ZnInPTe (No. 160) | HSE | theoretical smallest direct gap 1.287 eV
Mg4ScAg5 (No. 123) | GGA-PBEsol | density of states within about 0.2 eV of the Fermi level 0.410 states/eV per atom
Cu2NiSn3 (No. 65) | r²SCAN | volume 18.2 Å³ per atom
ilmenite-type zinc metasilicate (No. 148), (10-10) in-plane biaxial strain of +1% | HSE | theoretical band gap 5.68 eV
Cs2Hg2Br2I3Cl (No. 6), -1.6% [001] uniaxial strain | DFT-LDA | electron effective mass 0.37 electron masses
Fe3Co2Pt6Ni (Amm2), at 4.5 GPa | r²SCAN | magnetic moment 1.38 μB per atom
Cd2CrAl3O8 (No. 166) | HSE (remark: doubtful: it includes the strain energy of another functional's geometry) | formation energy -2.45 eV per atom
ScAgCu2F8 (No. 82), (001) in-plane biaxial strain of +3.6% | PBE0 | largest spin moment on one atom 0.847 μB